Simulation summary

amorphous InGaZnO4 (cooled at 3 K/ps), Ga atom (neighbours O at 1.83, 1.83, 1.83 and 1.92 Å; nearest metal In at 2.93 Å), defect-free, quenched sample 7 by r2SCAN ΔSCF (remark: not checked against measurements; a learned potential made the glass) => Ga 2p chemical shift in binding energy, referenced to the average of all Ga sites in the defect-free film 0.34 eV
clean (111) facet of Cu, RuO4 adsorbed on a full inhibitor layer of acetic acid (bound by AcOH → C2H3O2* + ½ H2; 6.7 per nm²), less one molecule per cell,, 1.48 nm² supercell, gas pressure 10 Pa by transition-state theory on optB88-vdW//r2SCAN+rVV10 (remark: not checked against measurements; the inhibitors move aside, over an unknown barrier; with estimated vibrations) => log10(θ) at adsorption-desorption equilibrium for the intact molecule, 250 °C, reactions ignored 0.0
polar orthorhombic (Pca21) Hf0.5Zr0.5O2 with Al on 6.25% of the cation sites and compensating vacancies on 1.56% of the O sites, (111) film at +1% biaxial strain, one quasi-random Hf15Zr15Al2O63 cell, single domain, axis 1 the long one and 3 along the polarization as counted from fluorite by DFT-r2SCAN (remark: not checked against measurements) => effective piezoelectric coefficient d33,f of a clamped film along the film normal -1.57 pm/V
wurtzite AlN (P63mc), P on N's site, charge +1, spin 1/2, about C3v symmetry, nucleus: Al with 3 N at 1.85 to 1.88 Å and 1 P at 2.22 Å, 2.22 Å from the atom with the most spin, mean of 3 alike by DFT-HSE06 (remark: the isotropic part lacks core polarization) => smallest-magnitude principal component of A(²⁷Al) -9.15 MHz, principal ²⁷Al hyperfine coupling of second-largest magnitude -13.7 MHz, principal ²⁷Al hyperfine coupling of largest magnitude -14.0 MHz
Si(001)-2x1:H containing one P atom in the subsurface position right below the reaction site, reaction GeH4(g) + H* → GeH3* + H2(g) (exchange with a surface group; the molecule's Ge atom gives one of its own H atoms to the leaving group, and takes the surface's) at a surface Si atom, lateral cell area of 2.36 nm² by HSE06-D3(BJ)//r2SCAN+rVV10 (remark: not checked against measurements; its electronic state is in doubt) => reactant adsorption energy (negative if bound) -0.30 eV, reaction energy from separated reactants to separated products, best site found -0.40 eV
amorphous SiO2 with 4.1 OH per nm², C atom (in a molecule with no bond to the surface; bonded to O and W; one of 6 alike) of intact adsorbed W(CO)6, coverage 0.69 per nm² by PBEsol ΔSCF on r2SCAN+rVV10 geometries (remark: its lab check passed, but had no case like this; one small patch, and a learned potential made the glass; the surface is metastable, as it has a lower form) => C 1s BE (vs. E_vac of the adsorbate-free surface, one-point calibration to experiment) 292.72 eV
amorphous indium gallium zinc oxide with an atomic ratio of In:Ga:Zn = 2:1:1, Ga atom (bonded to 4 O; 2.95 Å from the defect) at interstitial H (charge -1; as a hydroxyl; nearest metals In at 2.7 Å, In at 2.8 Å, In at 2.9 Å, Ga at 2.9 Å and Ga at 2.9 Å) by DFT-r2SCAN (remark: not checked against measurements; a learned potential made the glass; metals trap two of the electrons, and in HSE06 such forms are almost never as stable as charge +1; includes a lasting rearrangement of the glass; without the cell's charged background, about 0.2 eV higher per unit of positive charge; with the core hole its sign may differ) => initial-state Ga 1s core-level binding energy shift relative to the Ga average in the defect-free film 0.25 eV, ΔE_B(Ga 1s, initial state) with respect to the same site in the defect-free cell -0.07 eV
C14 TiZn2 (#194) by optB88-vdW//rev-vdW-DF2 (remark: only collinear orders in a small cell were searched) => net magnetisation per formula unit 1.17 μ_B, maximum magnetic moment on an individual atom 1.04 μ_B
hydroxylated m-ZrO2(-111) (4.5 bridging OH/nm²) after adsorption of 0.8 HF/nm², A = 1.33 nm² per surface cell by r2SCAN+rVV10 (remark: a rebuilt layer, which a real surface needn't reach) => E_vac(modified) − E_vac(unmodified), each relative to the potential deep in the slab 0.10 eV
aqueous-phase Si–Br bond cleavage by H2O in a SiH2(SiH3)–Br cluster representing silicon after halogen etching, extra explicit H2O: 3, medium: pure water, mechanism: associative by PBE0-D3(BJ)/SMD//B3LYP-D4 (remark: this method missed its lab check; no saddle was found, so a constrained structure stands in for it) => Gibbs energy of activation Δ‡G for TS1 measured from the isolated reactants (formation of the Si-O bond, 25 °C) 24.9 kJ/mol
gaseous TiMeF, name: fluoro(methyl)titanium by B2GP-PLYP-D3(BJ)//ωB97X-D3(BJ) (remark: not checked against measurements) => vertical IP 7.44 eV, adiabatic ionization potential 7.24 eV
dissociative ionization of gaseous TeO2(OH) to TeO2⁺ + OH + 2e⁻ by electron impact by ωB97M-V//ωB97X-D3(BJ) (remark: not checked against measurements) => thermochemical threshold at 0 K 12.37 eV
vacuum-separated HfO2 (111) slab containing 3 cation layers and constructed from the monoclinic structure (space group P21/c), after in-plane lattice relaxation, areas referred to the as-cut slab, bare surfaces by r2SCAN+rVV10 (remark: not checked against measurements; the k-mesh can miss a band edge) => average ionization potential of the two surfaces 7.27 eV, mean of the top- and bottom-surface EAs 2.58 eV, theoretical bandgap energy (counting any surface states) 4.69 eV
Ga-Zn-O in the amorphous phase (Ga:Zn at. ratio 1:5), Zn atom (bonded to 4 O at 1.94 to 2.04 Å), quenched, defect-free, sample ID 1 by DFT-r2SCAN (remark: such values missed their lab check; a learned potential made the glass) => zinc-67 quadrupolar coupling C_Q 12.8 MHz, EFG asymmetry parameter η 0.84
wurtzite-type GaN with yttrium substituted on 16.7% of the cation sites, (0001) layer biaxially strained by -3%, one Ga40Y8N48 quasirandom cell, no configurational averaging by DFT-PBEsol (remark: not checked against measurements) => static dielectric constant perpendicular to c at fixed strain 10.78, ε_zz (static, z ∥ c) at constant strain 12.36
orthorhombic-phase (100) Hf0.5Zr0.5O2 on top of a-Al2O3, Zr atom (bonded to 7 O at 2.06 to 2.34 Å; 4.1 Å into the orthorhombic Hf0.5Zr0.5O2 from the interface) in a stack by r2SCAN ΔSCF on HSE06 geometries (remark: atoms' shifts narrowly missed their lab check; one small model of the interface; the alloy is an ordered stand-in) => ΔBE(Zr 3d) vs. the o-Hf0.5Zr0.5O2 interior mean 0.17 eV